As measured, AlSb (F-43m) has a bulk modulus of 59.4 GPa (300 K). We ran LDA on wurtzite AlSb in P63mc and found that its compression modulus is 56 GPa.